Compound, System, Theory, Remark, Result
aqueous cleavage of the Si-C bond of Si(OH)2F-CH2SiH3 (a cluster model of SiC or SiCO) by water (helped by NH3), "3 additional explicit water molecules, 1 M etchant, associative mechanism", ωB97M-V/C-PCM//B3LYP-D4, this method missed its lab check; the change with temperature is unreliable, base-10 logarithm of the per-bond Eyring rate in s⁻¹ at 80 °C and an etchant concentration of 1 mol L⁻¹ -8.0
the aqueous cleavage of the Si-N bond of SiF3-N(SiH3)2 (a cluster model of silicon nitride) by acetic acid, "3 further explicit waters, etchant at 1 mol/L, associative path", LC-ωPBE-D3(BJ)/SMD//B3LYP-D4, this method missed its lab check; the change with temperature is unreliable; another of the molecules may react from a side branch more easily; ωB97M-V's Si-N barriers are far below those from measured etch rates, base-10 logarithm of the per-bond Eyring rate in s⁻¹ at 80 °C and an etchant concentration of 1 mol L⁻¹ 5.1
hydrolysis of the Si–O bond of Si(CH3)(OH)2-OSiH3 (a low-k organosilicate cluster model) in aqueous solution, "pure water, 2 explicit water molecules added, via the associative pathway", r²SCAN-D4/SMD//B3LYP-D4, this method missed its lab check; the change with temperature is unreliable, log10 of the Eyring rate constant per bond (s⁻¹) in pure water at 80 °C -3.5; log10 of the Eyring rate constant per bond (s⁻¹) in pure water at 160 °C -2.4
F⁻-assisted H2O2 oxidation of the Si–H bond in Si(SiH3)2(OH)-H in water (Si cluster model), "+3 explicit H2O, [preassociated etchant] = 1 M, stepwise oxidation", DLPNO-CCSD(T)/CBS//B3LYP-D4 plus ωB97M-V/SMD solvation, this method missed its lab check; the change with temperature is unreliable, lg(k/s⁻¹) per bond from Eyring theory at 80 °C and c(preassociated etchant) = 1 mol/L -1.5